First-principles data

* HfRhPdSn (space group F-43m), neutral Rh vacancy, 32-atom cell, from the pure elements: DFT (r2SCAN) formation enthalpy 1.44 eV
* (100) Fe5O8 surface (space group C2/m, No. 12), 9.5 Å film: LDA+U net spin moment 1.84 μB per atom
* (010) RhZn2Ga surface (space group P21/m, No. 11), 4.1 Å film: DFT (r2SCAN) vacuum work function 4.32 eV
* YLuGe2O7 (space group C2, No. 5): HSE06+BSE index of refraction at 589 nm (excitons included) 1.916